Computed values

When the (0001) surface of Nb3S4 [#176] (thickness t = 6.7 Å) is calculated with r²SCAN, the mean distance to the nearest neighbour is 2.401 Å, the distance between the film's outermost nuclei is 5.941 Å and the shortest distance between two atoms is 2.303 Å.
We ran PBE on the (11-20) surface of Pb2SeTe [R-3m] (6.8 Å film) and found that its mean distance to the nearest neighbour is 3.077 Å, its distance between the film's outermost nuclei is 4.647 Å and its shortest distance between two atoms is 3.018 Å.
When the (11-20) surface of ilmenite-type MgGeO3 [R-3] (9.8 Å film) is calculated with LDA, the mean distance to the nearest neighbour is 1.872 Å, the distance between the film's outermost nuclei is 9.161 Å and the shortest distance between two atoms is 1.787 Å.
When the (11-20) surface of CdIn4As4S [R3m] (8.7 Å film) is calculated with PBE, the mean distance to the nearest neighbour is 2.608 Å, the distance between the film's outermost nuclei is 7.204 Å and the shortest distance between two atoms is 2.470 Å.
When the (010) surface of FeNiGe2 [Pmn21] (5.5 Å film) is calculated with PBEsol (remark: doubtful), the mean distance to the nearest neighbour is 2.366 Å, the distance between the film's outermost nuclei is 4.799 Å and the shortest distance between two atoms is 2.335 Å.
When the (100) surface of Sr2HfTiO6 [I4/m] (11.2 Å film) is calculated with PBEsol, the mean distance to the nearest neighbour is 2.041 Å, the distance between the film's outermost nuclei is 10.39 Å and the shortest distance between two atoms is 1.762 Å.
We ran PBEsol on the (10-11) surface of TiO2 [P3121] (7.8 Å film) and found that its mean distance to the nearest neighbour is 1.806 Å, its distance between the film's outermost nuclei is 5.204 Å and its shortest distance between two atoms is 1.793 Å.
When a sheet of Ta2PdSe6 [#12] (layer count 2) is calculated with PBE+D3(BJ), the mean distance to the nearest neighbour is 2.532 Å, the height between the outermost atoms is 10.01 Å and the mean spacing of the layers is 6.095 Å.
We ran r²SCAN+D3(BJ) on a sheet of Ga2TeSe [#186] (layer count 3) and found that its mean distance to the nearest neighbour is 2.497 Å, its height between the outermost atoms is 21.41 Å and its mean spacing of the layers is 8.283 Å.
When the (100) surface of ZrPtGe2 [Pmn21] (6.2 Å film) is calculated with PBE, the mean distance to the nearest neighbour is 2.657 Å, the distance between the film's outermost nuclei is 4.581 Å and the shortest distance between two atoms is 2.576 Å.
We ran PBEsol on the (110) surface of beta′-AgCd (thickness t = 9.4 Å) and found that its mean distance to the nearest neighbour is 2.880 Å, its distance between the film's outermost nuclei is 7.476 Å and its shortest distance between two atoms is 2.872 Å.
We ran PBEsol on the (010) surface of Ga2AlP2As [#44] (thickness t = 5.9 Å) and found that its mean distance to the nearest neighbour is 2.366 Å, its distance between the film's outermost nuclei is 4.506 Å and its shortest distance between two atoms is 2.335 Å.
When a sheet of Hf2TiSnS8 [Pm] (2 layers) is calculated with PBE+D3(BJ), the mean distance to the nearest neighbour is 2.494 Å, the height between the outermost atoms is 8.830 Å and the mean spacing of the layers is 5.758 Å.
We ran PBE on the (10-10) surface of Rb2SnF6 [#164] (thickness t = 5.4 Å) and found that its mean distance to the nearest neighbour is 2.211 Å, its distance between the film's outermost nuclei is 3.244 Å and its shortest distance between two atoms is 1.985 Å.
When the (001) surface of B1 GdN (thickness t = 14.8 Å) is calculated with PBEsol, the mean distance to the nearest neighbour is 2.379 Å, the distance between the film's outermost nuclei is 12.20 Å and the shortest distance between two atoms is 2.332 Å.
When the (001) surface of MoSi2-type Hf2Cu [#139] (thickness t = 22.3 Å) is calculated with PBE, the mean distance to the nearest neighbour is 2.827 Å, the distance between the film's outermost nuclei is 20.04 Å and the shortest distance between two atoms is 2.782 Å.